DFT results

rutile TiO2 [P42/mnm] / PBEsol / G_Hill 110.5 GPa / VRH-averaged elastic modulus E 285.6 GPa / C11 278.0 GPa / C12 199.1 GPa / C13 163.3 GPa [measured: shear modulus = 111.5 GPa (polycrystal, 298 K, density 4250 kg/m3, read from graph), Young's modulus = 283 GPa (rutile, ceramic), C11 = 271.43 GPa (rutile, single crystal, 298 K), C12 = 176 GPa (rutile, single crystal, 293 K), C13 = 150 GPa (rutile)]
Li₄GeO₄ [P-1] / rigid-ion Morse (force field) / G_Hill 33.05 GPa / VRH-averaged elastic modulus E 85.56 GPa / Poisson's ratio from the Hill-averaged bulk and shear moduli 0.294 / polycrystalline longitudinal sound velocity 6.196 km/s / aggregate shear-wave velocity VS 3.345 km/s / Debye temperature from elastic constants 511.4 K
Cd3Mg3SSe5 [P3m1] / PET-OMAD-S (machine-learned potential) / G_Hill 13.44 GPa / VRH-averaged elastic modulus E 36.98 GPa / C11 68.77 GPa / C12 43.95 GPa / C13 36.69 GPa / C33 75.50 GPa
ordered KCd₀.₅Zn₀.₅P [P-6m2], in the K₂CdZnAs₂ lattice / PBEsol (remark: doubtful: the k-mesh, or the interpolation on it, may be too coarse) / G_Hill 16.13 GPa / VRH-averaged elastic modulus E 39.33 GPa / C11 64.21 GPa / C12 30.49 GPa / Poisson's ratio from the Hill-averaged bulk and shear moduli 0.219 / polycrystalline longitudinal sound velocity 3.763 km/s
NbSiC2 [R3m] / PET-OMat-S (machine-learned potential) / G_Hill 78.80 GPa / VRH-averaged elastic modulus E 206.9 GPa / C11 323.8 GPa / C12 107.3 GPa / C13 105.2 GPa / C33 381.1 GPa
Ir2PdNiGe4 [Pm] / PET-OMat-S (machine-learned potential) / G_Hill 59.09 GPa / VRH-averaged elastic modulus E 156.2 GPa / Poisson's ratio from the Hill-averaged bulk and shear moduli 0.321 / polycrystalline longitudinal sound velocity 4.481 km/s / aggregate shear-wave velocity VS 2.300 km/s / Debye temperature from elastic constants 306.9 K
Ru3IrO8 [P2/m] / GFN1-xTB (tight binding) / G_Hill 70.33 GPa / VRH-averaged elastic modulus E 185.5 GPa
TaSi₄C₅ [Cm] / PET-OMat-S (machine-learned potential) / G_Hill 115.4 GPa / VRH-averaged elastic modulus E 290.2 GPa / Poisson's ratio from the Hill-averaged bulk and shear moduli 0.258 / polycrystalline longitudinal sound velocity 8.228 km/s / aggregate shear-wave velocity VS 4.701 km/s / Debye temperature from elastic constants 694.3 K
WTiSi₂ [Pmc2₁] / MACE-MPA-0 (machine-learned potential) (remark: doubtful: it relaxed to a cell whose proportions differ from the given one's by over 8%) / G_Hill 74.14 GPa / VRH-averaged elastic modulus E 195.3 GPa / Poisson's ratio from the Hill-averaged bulk and shear moduli 0.317 / polycrystalline longitudinal sound velocity 5.723 km/s / aggregate shear-wave velocity VS 2.961 km/s / Debye temperature from elastic constants 408.2 K
ordered In₀.₂₅Ga₀.₅Al₀.₂₅Sb [Pm] / PET-OMat-S (machine-learned potential) / G_Hill 24.09 GPa / VRH-averaged elastic modulus E 60.81 GPa
wurtzite SiGe [P63mc] / PET-OMAD-S (machine-learned potential) / G_Hill 47.15 GPa / VRH-averaged elastic modulus E 117.5 GPa / energy relative to the Imm2 phase 4.47 meV per atom
wurtzite CdO / revPBE+D3(BJ) (remark: doubtful) / G_Hill 13.50 GPa / VRH-averaged elastic modulus E 38.61 GPa / C11 121.9 GPa / C12 95.95 GPa / C13 82.79 GPa / C33 90.94 GPa